bare Cu(110), reaction RuO4 → RuO3* + O*, 1.08 nm² cell, gas at 10 Pa / transition-state theory on r2SCAN+rVV10 (remark: this method missed its lab check on sticking probabilities; the product can fall back, so it assumes a further step that takes 1 s) / log10 of the net rate per site in s⁻¹ at 150 °C, ignoring competing reactions: -0.7 / log10 of the net rate per site in s⁻¹ at 250 °C, ignoring competing reactions: -0.6 / log10 of the net rate per site in s⁻¹ at 350 °C, ignoring competing reactions: -0.5 / log10 of the net rate per site in s⁻¹ at 450 °C, ignoring competing reactions: -0.4
amorphous SiO2 with 4.1 OH per nm², reaction O-H* + AlHMe2 → O-AlHMe* + CH4 (AlHMe2 = hydridodimethylaluminium) at a full inhibitor layer of (dimethylamino)trimethylsilane (bound by SiMe3(NMe2) + H* → SiC3H9* + C2H7N; 2.8 per nm²), less one molecule per cell,, 1.45 nm² cell, gas at 10 Pa / transition-state theory on r2SCAN+rVV10 (remark: not checked against measurements; one patch of a glass that a learned potential made; the slab has a lower form; with estimated vibrations) / log10 of the net rate per site in s⁻¹ at 150 °C, ignoring competing reactions: 2.5 / log10 of the net rate per site in s⁻¹ at 250 °C, ignoring competing reactions: 1.7 / log10 of the net rate per site in s⁻¹ at 350 °C, ignoring competing reactions: 1.2
non-crystalline HfO2 with 6.7 surface OH groups per square nanometer, reaction Hf(NEtMe)4 → HfC12H32N4(H)* (in which the surface's O-H bond parts, with what it took from the surface in brackets; Hf(NEtMe)4 = tetrakis(ethylmethylamido)hafnium) at a full inhibitor layer of butanethiol (bound by BuSH + OH* → C4H9S* + H2O; 3.3 per nm²), less one molecule per cell,, 1.19 nm² cell, gas at 10 Pa / transition-state theory on ωB97M-V//r2SCAN+rVV10 (remark: not checked against measurements; from a constrained structure, not a true saddle; one patch of a glass that a learned potential made; the product can fall back, so it assumes a further step that takes 1 s; with estimated vibrations) / log10 of the net rate per site in s⁻¹ at 150 °C, ignoring competing reactions: 3.7 / log10 of the net rate per site in s⁻¹ at 250 °C, ignoring competing reactions: -0.4 / log10 of the net rate per site in s⁻¹ at 350 °C, ignoring competing reactions: -3.2
bare TiN(100), reaction [C2HN3]H* + RuO4 → [C2HN3]ORuO2(OH)* at a full inhibitor layer of 1,2,4-triazole (bound by triazole → C2H2N3* + ½ H2; 5.6 per nm²), 1.78 nm² cell, gas at 10 Pa / transition-state theory on rev-vdW-DF2//r2SCAN+rVV10 (remark: not checked against measurements; with estimated vibrations) / log10 of the net rate per site in s⁻¹ at 250 °C, ignoring competing reactions: -12.0 / log10 of the net rate per site in s⁻¹ at 350 °C, ignoring competing reactions: -10.2
bare (110) face of NiAl, reaction MoOCl4 → MoOCl3* + Cl*, 0.92 nm² cell, gas at 10 Pa / transition-state theory on r2SCAN+rVV10 (remark: this method missed its lab check on sticking probabilities; the product can fall back, so it assumes a further step that takes 1 s) / log10 of the net rate per site in s⁻¹ at 150 °C, ignoring competing reactions: 3.1 / log10 of the net rate per site in s⁻¹ at 250 °C, ignoring competing reactions: 2.5 / log10 of the net rate per site in s⁻¹ at 350 °C, ignoring competing reactions: 2.0 / log10 of the net rate per site in s⁻¹ at 450 °C, ignoring competing reactions: 1.7
non-crystalline Al2O3 with 7.2 surface OH groups per square nanometer, reaction O-H* + WF6 → O-WF5* + HF at a full inhibitor layer of (dimethylamino)trimethylsilane (bound by SiMe3(NMe2) + H* → SiC3H9* + C2H7N; 2.7 per nm²), 1.11 nm² cell, gas at 10 Pa / transition-state theory on r2SCAN+rVV10 (remark: not checked against measurements; one patch of a glass that a learned potential made; the slab has a lower form; with estimated vibrations) / log10 of the net rate per site in s⁻¹ at 250 °C, ignoring competing reactions: -10.1 / log10 of the net rate per site in s⁻¹ at 400 °C, ignoring competing reactions: -8.0 / log10 of the net rate per site in s⁻¹ at 550 °C, ignoring competing reactions: -6.6
W (110), bare, reaction [C4H9S]* + Mo(NMe2)4 → NMe2* + [C4H9S]Mo(NMe2)3 (Mo(NMe2)4 = tetrakis(dimethylamido)molybdenum) at a full inhibitor layer of butanethiol (bound by BuSH → C4H9S* + ½ H2; 6.1 per nm²), less one molecule per cell,, 1.48 nm² cell, gas at 10 Pa / transition-state theory on r2SCAN+rVV10 (remark: not checked against measurements; from a constrained structure, not a true saddle; the final products' energy is unknown; the reference layer relaxed to a lower form; with estimated vibrations) / log10 of the net rate per site in s⁻¹ at 150 °C, ignoring competing reactions: -63.6 / log10 of the net rate per site in s⁻¹ at 250 °C, ignoring competing reactions: -52.6 / log10 of the net rate per site in s⁻¹ at 350 °C, ignoring competing reactions: -45.1
Si(100)-2×1 fully covered by H–Si–Si–OH dimers with the same orientation along the row, reaction Ru(tmm)(CO)3 → Ru(tmm)(CO)2* + CO (Ru(tmm)(CO)3 = tricarbonyl(trimethylenemethane)ruthenium), 1.18 nm² cell, gas at 10 Pa / transition-state theory on HSE06-D3(BJ)//r2SCAN+rVV10 (remark: r2SCAN+rVV10 missed its lab check on sticking probabilities) / log10 of the net rate per site in s⁻¹ at 150 °C, ignoring competing reactions: -14.7 / log10 of the net rate per site in s⁻¹ at 250 °C, ignoring competing reactions: -12.0 / log10 of the net rate per site in s⁻¹ at 350 °C, ignoring competing reactions: -10.1 / log10 of the net rate per site in s⁻¹ at 450 °C, ignoring competing reactions: -8.7
Ru (0001), bare, reaction HfI4 → HfI3* + I* at a full inhibitor layer of acetic acid (bound by AcOH → C2H3O2* + ½ H2; 7.6 per nm²), less one molecule per cell,, 1.57 nm² cell, gas at 10 Pa / transition-state theory on r2SCAN+rVV10 (remark: not checked against measurements; from a constrained structure, not a true saddle; the top may be a constrained point on the way into the layer; with estimated vibrations) / log10 of the net rate per site in s⁻¹ at 250 °C, ignoring competing reactions: -1.8 / log10 of the net rate per site in s⁻¹ at 350 °C, ignoring competing reactions: -1.7
bare Pt(111), reaction [C4H9O3P]H* + MoCl5 → [C4H9O3P]MoCl4* + HCl at a full inhibitor layer of butylphosphonic acid (bound by BuPO3H2 → PC4H10O3* + ½ H2; 4.8 per nm²), 1.67 nm² cell, gas at 10 Pa / transition-state theory on r2SCAN+rVV10 (remark: not checked against measurements; a chelated product may be lower; from a constrained structure, not a true saddle; the products lie above the transition state; with estimated vibrations) / log10 of the net rate per site in s⁻¹ at 250 °C, ignoring competing reactions: -2.4 / log10 of the net rate per site in s⁻¹ at 400 °C, ignoring competing reactions: -1.6 / log10 of the net rate per site in s⁻¹ at 550 °C, ignoring competing reactions: -1.1
disordered RuO2 layer on Ru(0001), with 3.8 OH per nm² (a model of ruthenium's native oxide), reaction Ru(EtCp)2 → C14H17Ru* + H* (by C-H scission, and then H2O leaves to the gas; Ru(EtCp)2 = bis(ethylcyclopentadienyl)ruthenium) at a full inhibitor layer of pyridine (bound by pyridine → pyridine*; 1.9 per nm²), 1.57 nm² cell, gas at 10 Pa / transition-state theory on r2SCAN+rVV10 (remark: not checked against measurements; one patch of a glass that a learned potential made; the reference layer relaxed to a lower form; with estimated vibrations) / log10 of the net rate per site in s⁻¹ at 150 °C, ignoring competing reactions: -3.6 / log10 of the net rate per site in s⁻¹ at 250 °C, ignoring competing reactions: -3.1 / log10 of the net rate per site in s⁻¹ at 350 °C, ignoring competing reactions: -2.8
wurtzite CoO(0001) with 5.7 bridging OH per nm² (a model of native cobalt oxide), reaction C4H9S* + H2 → BuSH + H* at a full inhibitor layer of butanethiol (bound by BuSH + OH* → C4H9S* + H2O; 5.7 per nm²), 1.40 nm² cell, gas at 10 Pa / transition-state theory on r2SCAN+rVV10 (remark: this method missed its lab check on layers' densities and losses; a higher saddle may lie on the way; an unconfirmed saddle; the reference surface relaxed to a lower form; the surface rearranged as it relaxed) / log10 of the net rate per site in s⁻¹ at 150 °C, ignoring competing reactions: -13.2 / log10 of the net rate per site in s⁻¹ at 250 °C, ignoring competing reactions: -9.6 / log10 of the net rate per site in s⁻¹ at 350 °C, ignoring competing reactions: -7.6 / log10 of the net rate per site in s⁻¹ at 450 °C, ignoring competing reactions: -6.2
Rh (111), bare, reaction MoO2Cl2 → MoOCl2* + O* at a full inhibitor layer of butanethiol (bound by BuSH → C4H9S* + ½ H2; 7.0 per nm²), 0.99 nm² cell, gas at 10 Pa / transition-state theory on r2SCAN+rVV10 (remark: not checked against measurements; an inhibitor lifts off the surface, over an unknown barrier; from a constrained structure, not a true saddle; includes a rearrangement of the surface; r2SCAN+rVV10's magnetism here may be an artefact; the final products' energy is unknown; the inhibitors move aside, over an unknown barrier; with estimated vibrations) / log10 of the net rate per site in s⁻¹ at 250 °C, ignoring competing reactions: -46.1 / log10 of the net rate per site in s⁻¹ at 400 °C, ignoring competing reactions: -35.8 / log10 of the net rate per site in s⁻¹ at 550 °C, ignoring competing reactions: -29.3
amorphous MoO3 with 4.1 OH per nm² (a model of molybdenum's native oxide), carrying the product of Ru(dmbd)(CO)3 → Ru(dmbd)(CO)2* + CO, reaction Ru(dmbd)(CO)2* + H2 → Ru(dmbd)(CO)(H2)* + CO, 1.46 nm² cell, gas at 10 Pa / transition-state theory on optB88-vdW//r2SCAN+rVV10 (remark: not checked against measurements; from a constrained structure, not a true saddle; its electronic state is in doubt; one patch of a glass that a learned potential made; the precursor's own reaction is doubtful; with estimated vibrations) / log10 of the net rate per site in s⁻¹ at 150 °C, ignoring competing reactions: -12.7 / log10 of the net rate per site in s⁻¹ at 250 °C, ignoring competing reactions: -9.6 / log10 of the net rate per site in s⁻¹ at 350 °C, ignoring competing reactions: -7.4 / log10 of the net rate per site in s⁻¹ at 450 °C, ignoring competing reactions: -5.8
non-crystalline Ta2O5 with 4.7 surface OH groups per square nanometer, reaction [C5H7O2]* + MoCl5 → Cl* + [C5H7O2]MoCl4* at a full inhibitor layer of acetylacetone (enol) (bound by Hacac + OH* → C5H7O2* + H2O; 3.1 per nm²), less one molecule per cell,, 1.27 nm² cell, gas at 10 Pa / transition-state theory on rev-vdW-DF2//r2SCAN+rVV10 (remark: not checked against measurements; in the adsorbed product the ligand only bridges to the surface; one patch of a glass that a learned potential made; the product can fall back, so it assumes a further step that takes 1 s; the slab has a lower form; with estimated vibrations) / log10 of the net rate per site in s⁻¹ at 550 °C, ignoring competing reactions: -9.5
a-Si3N4 with an areal density of 4.3 per nm² for NH2 and 4.3 per nm² for NH, reaction N-H* + Ru(EtCp)2 → N-Ru(EtCp)* + EtCpH (Ru(EtCp)2 = bis(ethylcyclopentadienyl)ruthenium) at a full inhibitor layer of phenol (bound by phenol → C6H5O* + H*; 1.7 per nm²), 1.16 nm² cell, gas at 10 Pa / transition-state theory on optB88-vdW//r2SCAN+rVV10 (remark: not checked against measurements; its edge-sharing tetrahedra may be unusually reactive; one patch of a glass that a learned potential made; the slab has a lower form; with estimated vibrations) / log10 of the net rate per site in s⁻¹ at 150 °C, ignoring competing reactions: -16.8 / log10 of the net rate per site in s⁻¹ at 250 °C, ignoring competing reactions: -13.5 / log10 of the net rate per site in s⁻¹ at 350 °C, ignoring competing reactions: -11.5